Computed values

When CSi₅ (space group #12) is calculated with DFT-PBE, the density of states within about 0.4 eV of the Fermi level is 0.076 states/eV per atom.
When a neutral Sb vacancy (next to 3 Al and 1 In) in InAlSb2 (space group R3m) (28-atom cell) is calculated with DFT-r2SCAN (remark: doubtful: the moment doesn't fit the electron count, so bands are partly filled on this k-mesh), the net spin moment of the cell is 0.749 μB and the largest spin moment on one atom is 0.148 μB.
When the Vac_O⁰ defect (site 1 of 2) in HfZrGe₂O₈ (space group #82) (24-atom cell, from the pure elements) is calculated with SevenNet-0 (machine-learned potential), the formation energy is 3.96 eV.
We ran mBJ on Ge₂As₂O (space group #36) and found that its hole mass (harmonic mean over directions) is 0.509 m_e.
When HfTiSnSiO₈ (space group #119) is calculated with DFT-PBEsol, the mean electronic relative permittivity is 5.312, the long-wavelength refractive index (mean over directions) is 2.305 and the birefringence (extraordinary less ordinary index) is 0.054.
When MnPdSi (space group #189) is calculated with DFT-PBE, the magnetic moment is 1.01 μB per atom.
When Ca6N2AsP (space group Pmn21) is calculated with PET-MAD-S 1.6 (machine-learned potential), the bulk modulus is 63 GPa.
When the B_Si defect in beta-Si₃N₄ (1 in 12) is calculated with DFT-PBEsol, the lattice constant a is 7.570 Å, the lattice constant c is 2.883 Å, the mean distance from the doped site to its 4 nearest neighbours is 1.606 Å and the change in volume per atom is -2.495 %.
When ScAlPb₄Nb₂O₁₂ (space group #38) is calculated with TPSS, the hole mass (harmonic mean over directions) is 0.512 m_e.
When Cu₂ZnSnSSe₃ (space group #1) is calculated with DFT-PBEsol, the lattice constant a is 5.589 Å, the lattice constant b is 5.592 Å, the lattice constant c is 6.835 Å, the density is 5.512 g/cm³, the mean distance to the nearest neighbour is 2.344 Å and the mean distance from Se to its 4 nearest neighbours is 2.458 Å.
We ran WC on a (100)-oriented FeCoB₂ surface (space group #31) (4.5 Å film) and found that its magnetic moment is 0.38 μB per atom.
We ran DFT-PBE on a (11-20)-oriented CdHgZn₃S₅ surface (space group #160) (5.9 Å film) and found that its ionization energy is 6.02 eV.
When the Vac_H⁰ defect in monoclinic NaOH (24-atom cell) is calculated with vdW-DF-cx, the net spin moment of the cell is 1 μB and the largest spin moment on one atom is 0.817 μB.
When the (100) surface of HfWO4 (space group Cmmm) (10.2 Å film) is calculated with DFT-r2SCAN (remark: doubtful: it includes the strain energy of another functional's geometry), the surface energy is 1.17 J/m².
We ran DFT-r2SCAN on MgSiN₂ (space group #156) and found that its volume is 10.8 Å³ per atom.
When a (11-20)-oriented InGaZnO₄ surface (space group #160) (6.6 Å film) is calculated with DFT-PBE (remark: doubtful: it includes the strain energy of another functional's geometry), the surface energy is 1.03 J/m².